VO(AsO4) (vanadyl arsenate) (P2_1/c)
functional: G0W0 from r2SCAN (with r2SCAN's spin-orbit coupling added)
computed least direct gap by G0W0 with spin-orbit coupling: 4.40 eV
computed excess of the least direct gap over the band gap by G0W0 with spin-orbit coupling: 0.02 eV

AgIn4GaSe8 (P-42m)
functional: G0W0 from r2SCAN (with r2SCAN's spin-orbit coupling added)
computed least direct gap by G0W0 with spin-orbit coupling: 1.51 eV
computed excess of the least direct gap over the band gap by G0W0 with spin-orbit coupling: 0.04 eV